{"formula": "amorphous ternary oxide containing indium and gallium in a mole ratio of 3 to 1", "case": "O vacancy (charge +1; the missing O was bonded to 4 In; nearest metals In at 2.2 Å, In at 2.3 Å, In at 2.3 Å, In at 2.4 Å and In at 3.6 Å)", "xc": "DFT-r2SCAN", "remark": "not checked against measurements; a learned potential made the glass; it may ionize in a larger cell; this form is never the stable one in HSE06", "standard deviation of the whole ESR pattern from In, Ga and H hyperfine splittings [mT]": 130.6, "standard deviation of the whole ESR pattern from In, Ga and H hyperfine splittings (without the nucleus that adds most) [mT]": 85.8, "participation ratio of the spin (as a share of a cell of about 180 atoms)": 0.138}
{"formula": "amorphous Al2O3 surface with an OH density of 7.2 nm⁻²", "case": "reaction O-H* + Mo(MeCp)(CO)2(NO) → O-Mo(CO)2(NO)* + MeCpH (Mo(MeCp)(CO)2(NO) = dicarbonyl(methylcyclopentadienyl)(nitrosyl)molybdenum) at a full inhibitor layer of (dimethylamino)trimethylsilane (bound by SiMe3(NMe2) + H* → SiC3H9* + C2H7N; 2.7 per nm²), less one molecule per cell,, A = 1.11 nm² per cell", "xc": "rev-vdW-DF2//r2SCAN+rVV10", "remark": "not checked against measurements; an unconfirmed saddle; one patch of a glass that a learned potential made; the slab has a lower form", "transition-state energy (relative to the separated reactants) [eV]": 0.97, "activation barrier (from the adsorbed state) [eV]": 1.64, "shift of the transition-state energy by the inhibitor (inhibited less uninhibited surface, each at its best site) [eV]": 0.66}
{"formula": "orthorhombic PbZrO3", "case": "Ba substitutional on Pb (Ba_Pb), 4h site, CN = 8 (O), d_avg = 2.73 Å", "xc": "DD-RSH-CAM", "remark": "this charge state isn't settled", "distance from the Ba atom to its nearest neighbour, O (charge +2) [Å]": 2.53, "displacement of the Ba atom from the lattice site (charge +2) [Å]": 0.45, "distance from the Ba atom to its nearest neighbour, O (charge 0) [Å]": 2.66, "displacement of the Ba atom from the lattice site (charge 0) [Å]": 0.35}
{"formula": "COH adsorbed on the Si-terminated C54 TiSi2(111) surface", "xc": "r2SCAN+rVV10//rev-vdW-DF2", "remark": "the same calculation in rev-vdW-DF2 missed its lab check", "formation energy (against CH4(g), H2O(g) and H2(g)) [eV]": 2.52}
{"formula": "gaseous [AlH3]2", "case": "name: aluminium trihydride dimer", "xc": "ωB97M-V//ωB97X-D3(BJ)", "remark": "not checked against measurements", "adiabatic electron affinity (the anion is rearranged) [eV]": 0.33, "anion vertical detachment energy (the anion is rearranged) [eV]": 2.18}
{"formula": "gas-phase silyl group transfer between SiCl4 and SiH2Cl2 producing SiHCl2SiCl3 and HCl", "xc": "PBE0-D3(BJ)//ωB97X-D3(BJ)", "remark": "not checked against measurements", "activation enthalpy at 298 K (from separated reactants, singlet path) [kJ/mol]": 250.8}
{"formula": "H2S on Si0.5Ge0.5(100)-(2×1):Cl, one Cl on every dimer atom", "case": "associative (non-dissociative) adsorption at 0.82 nm⁻²", "xc": "rev-vdW-DF2//r2SCAN+rVV10", "remark": "not checked against measurements; one random arrangement of the alloy", "adsorption energy (negative if bound) [eV]": -0.15}
{"formula": "otherwise H-terminated Si(111)", "case": "band of the antisymmetric Si-H stretch of SiH3 bonded to Si (2 modes per cell) at the reacting site after the step SiH4(g) → SiH3* + H* (at two neighbouring top atoms (bare Si and bare Si)), in-plane cell area of 1.2 nm²", "xc": "rev-vdW-DF2", "remark": "the product may have lower forms", "mean length of the stretching bonds [Å]": 1.497}
{"formula": "a-InGaZnO (In:Ga:Zn = 3:1:2)", "case": "H atom (of a hydroxyl; nearest O at 0.973 and 2.07 Å; its O has In at 2.13 Å (which has 5 O), In at 2.16 Å (6 O)) at interstitial H (charge +1; as a hydroxyl; nearest metals In at 2.6 Å, In at 2.7 Å, Ga at 2.9 Å, In at 3.0 Å and Ga at 3.1 Å)", "xc": "HSE06 on r2SCAN geometries", "remark": "such values missed their lab check, which had only other elements; a learned potential made the glass", "quadrupole coupling C_Q of ²H [MHz]": 0.273, "field-gradient asymmetry η": 0.04}
{"formula": "single Cu atom on a freestanding h-BN sheet, one layer thick, with one B atom removed", "case": "adsorbed state, 71-atom supercell of the sheet", "xc": "r2SCAN+rVV10", "highest filled level relative to the vacuum (on the atom's side) [eV]": -5.79, "lowest empty level relative to the vacuum (on the atom's side) [eV]": -4.34}
{"formula": "gaseous ReO2F3", "case": "name: trifluorodioxorhenium", "xc": "binary-encounter-Bethe (BEB) theory on Hartree-Fock orbitals with an ωB97M-V threshold", "remark": "not checked against measurements; Hartree-Fock's electronic state may differ from DFT's", "total electron-impact ionization cross section at 200 eV [Å²]": 7.74, "total electron-impact ionization cross section at 500 eV [Å²]": 5.18, "total electron-impact ionization cross section at 1000 eV [Å²]": 3.32}
{"formula": "gaseous Ti(NMe2)2", "case": "name: bis(dimethylamido)titanium", "xc": "ωB97M-V//ωB97X-D3(BJ)", "remark": "not checked against measurements", "vertical ionization energy [eV]": 5.80, "adiabatic ionization energy [eV]": 5.70, "adiabatic electron affinity [eV]": 0.40, "anion vertical detachment energy [eV]": 0.39}
{"formula": "gas-phase dissociation GaMe(OMe)2⁻ → GaMe(OMe) + OCH3⁻", "xc": "ωB97M-V//ωB97X-D3(BJ)", "remark": "not checked against measurements", "dissociation energy at 0 K [eV]": 2.62}
{"formula": "rutile cell of 8 TiO2 formula units with 2 Ti replaced with Ga and 1 O atom removed", "case": "(110) epilayer commensurately strained on SnO2, most stable atomic arrangement identified, sp. gr. P1", "xc": "r2SCAN+rVV10", "remark": "not checked against measurements; for one orientation of the dopants", "effective coordination number of Ti": 4.8, "largest displacement of Ti from its ideal site [Å]": 0.41, "largest displacement of O from its ideal site [Å]": 0.40}
{"formula": "hydroxylated m-ZrO2(-111), bridging OH coverage 4.5 nm⁻²", "case": "(cyclopentadienyl)trimethoxohafnium adsorbed, A = 1.33 nm² per cell", "xc": "r2SCAN+rVV10", "remark": "not checked against measurements; includes a rearrangement of the surface", "molecular adsorption energy (negative if bound) [eV]": -3.55}
{"formula": "NiAl", "sg": "Pm-3m", "case": "free-standing 1.07 nm thick (111) film, 13 atomic layers, both faces Al-terminated, with 7.1 N atoms/nm² adsorbed in an ordered layer on the top face, 300 K, current along [10-1]", "xc": "PBEsol on rescaled r2SCAN geometries", "remark": "not checked against measurements", "ballistic conductance per width [G₀/nm]": 7.47, "ballistic conductance per cross-sectional area [×10¹⁵ S/m²]": 0.539, "ratio to the bulk's ballistic conductance per area": 0.522, "ratio to the bulk's conductivity (at the same constant relaxation time)": 0.308, "ratio to the clean film's ballistic conductance (along the same crystal direction)": 0.788}
{"formula": "benzotriazole adsorbed on bare Ge(100), with buckled dimers (p(2×2))", "case": "associative (non-dissociative) adsorption at 0.78 nm⁻²", "xc": "RPBE-D3//r2SCAN+rVV10", "remark": "the same calculation in r2SCAN+rVV10 missed its lab check", "adsorption energy (negative if bound) [eV]": -0.99}
{"formula": "beta-Si3N4", "case": "Si antisite on the N site (Si_N), N site, CN = 3 (Si), d_avg = 1.74 Å, M = 1 μB (q = 0), 0 μB (q = -1), metastable at q = 0", "xc": "DD-r2SCAN", "remark": "one charge is never the lowest (negative U)", "mass-weighted displacement ΔQ between the charge states (0/-1) [amu^½ Å]": 3.49, "largest displacement of an atom between the charge states (0/-1) [Å]": 0.55}
{"formula": "CaZnSn", "sg": "P63mc", "case": "DFT-r2SCAN optimised crystal structure", "xc": "r2SCAN with spin–orbit coupling + Boltzmann transport with a constant mean free path", "remark": "the same calculation in r2SCAN missed its lab check; the mean Hall coefficient's sign depends on the scattering that is assumed", "ordinary weak-field Hall coefficient at 295 K (negative if electron-like) (field along a) [×10⁻¹⁰ m³/C]": -6.39, "ordinary weak-field Hall coefficient at 295 K (negative if electron-like) (field along c) [×10⁻¹⁰ m³/C]": -24.4, "ordinary weak-field Hall coefficient at 295 K (negative if electron-like) (averaged over directions) [×10⁻¹⁰ m³/C]": -12.4}
{"formula": "asymmetric 21.8° tilt grain boundary about [0001], (5 -8 3 0)/(1 -1 0 0) in hcp Ru", "xc": "r2SCAN + Landauer transport", "remark": "this method missed its lab check", "specific resistance [fΩ m²]": 0.720, "mean electron reflection probability (incident from the (5 -8 3 0) grain) [%]": 51.6, "mean electron reflection probability (incident from the (1 -1 0 0) grain) [%]": 49.8, "Landauer conductance per area [×10¹⁵ S/m²]": 0.7045}
{"formula": "the reaction SiI2OCH3* → SiIOCH3* + I* on Si-terminated NbSi2(10-12)", "xc": "optB88-vdW//rev-vdW-DF2", "remark": "not checked against measurements; the surface itself rearranges", "reaction energy (each species adsorbed separately) [eV]": -0.38}
{"formula": "trivalent carbon defect bonded to three silicon atoms near the interface of SiO2 on the polar faces of 4H-SiC", "case": "0.8 Å into the 4H-SiC from interface 2, the C face, (000-1), of 4H-SiC against SiO2, total charge 0, reaction: C• + HF → C-F + H", "xc": "HISS", "remark": "one path at one site in one model; not checked against measurements", "forward barrier [eV]": 3.12, "reverse barrier [eV]": 1.09, "reaction energy (final less initial state) [eV]": 2.03}
{"formula": "Nb on Zr's site in free-standing monolayer 1T-ZrS2", "xc": "r2SCAN+rVV10", "remark": "a lower bound, as the guest's own compounds aren't counted; not checked against measurements", "formation energy when neutral (Zr-rich, with Nb from bcc Nb) [eV]": 2.40, "formation energy when neutral (S-rich, with Nb from bcc Nb) [eV]": -2.79}
{"formula": "wurtzite AlN", "sg": "P63mc", "case": "Si on N's site, charge -1, no free-carrier scattering, 1e20 defects/cm³, 300 K, relaxation-time approximation", "xc": "HSE06 (partly with r2SCAN force constants) + T-matrix and Boltzmann transport", "remark": "the same calculation in r2SCAN missed its lab check on dopants that give free carriers; the defect's scattering is probably a little low; the change in the bonds probably reaches beyond the atoms calculated", "phonon frequency (below which 50% of the heat is carried) [THz]": 3.1, "phonon mean free path (below which 50% of the heat is carried) [nm]": 470}